{"formula": "Rb₂Te₅", "sg": "C2/m", "case": "(110)-oriented surface, 6.7 Å slab", "xc": "GGA-PBEsol", "ionization potential [eV]": 3.89}
{"formula": "Ir3InAl2", "sg": "P4/mmm", "case": "(110) surface, 8.4 Å film", "xc": "MS1", "work function [eV]": 4.99}